Computed values

| Crystal | System | Functional | Remark | Minimum energy thermochemically required for the reaction at 0 K [eV] |
|---|---|---|---|---|
| gas-phase ion-pair formation e⁻ + Ta(NtBu)(NEtMe)3 → Ta(NEtMe)3⁺ + NtBu⁻ + e⁻ | - | r2SCAN-D4//ωB97X-D3(BJ) | not checked against measurements | 10.44 |
| the gas-phase dissociative ionization e⁻ + Rh(allyl)3 → Rh(allyl)2⁺ + allyl + 2 e⁻ | - | B2GP-PLYP-D3(BJ)//ωB97X-D3(BJ) | not checked against measurements | 8.56 |
| the gas-phase dissociative ionization e⁻ + AlMe(NH2)2 → AlMe(NH2)⁺ + NH2 + 2 e⁻ | - | CCSD(T)//ωB97X-D3(BJ) | not checked against measurements | 11.05 |
| the gas-phase dissociative electron attachment e⁻ + MoF2Cl → MoFCl⁻ + F | - | r2SCAN-D4//ωB97X-D3(BJ) | not checked against measurements | 3.52 |
| reaction RuClBr3(g) + e⁻ → RuClBr2⁺(g) + Br(g) + 2e⁻ | - | CCSD(T)//ωB97X-D3(BJ) | not checked against measurements; some of this molecule's thresholds have a large triples correction; a ground state's spin is unsure | 11.17 |
| the gas-phase dissociative electron attachment e⁻ + HfCl2(OtBu) → HfCl2 + OtBu⁻ | - | r2SCAN-D4//ωB97X-D3(BJ) | not checked against measurements | 3.76 |
| the gas-phase dissociative electron attachment e⁻ + MoSF2 → MoF2 + S⁻ | - | PBE0-D3(BJ)//ωB97X-D3(BJ) | not checked against measurements | 2.51 |
| gas-phase dissociative ionization e⁻ + TeCl(OiPr) → TeCl⁺ + OiPr + 2 e⁻ | - | r2SCAN-D4//ωB97X-D3(BJ) | not checked against measurements | 10.95 |
| ionizing electron–Ge(OH)2 collision in the gas phase that yields the Ge(OH) cation, a neutral OH fragment and 2 free electrons | - | CCSD(T)//ωB97X-D3(BJ) | not checked against measurements | 11.44 |
| the gas-phase dissociative electron attachment e⁻ + nPr → C2H5 + CH2⁻ | parent molecule: propyl radical | r2SCAN-D4//ωB97X-D3(BJ) | not checked against measurements | 3.40 |
| gas-phase dissociative ionization e⁻ + nBu → C2H5 + C2H4⁺ + 2 e⁻ | parent molecule: butyl radical | B2GP-PLYP-D3(BJ)//ωB97X-D3(BJ) | not checked against measurements | 11.18 |
| Cl⁻ production by DEA to gas-phase SiCl2(NH2) with SiCl(NH2) as the neutral fragment | - | CCSD(T)//ωB97X-D3(BJ) | not checked against measurements | -0.88 |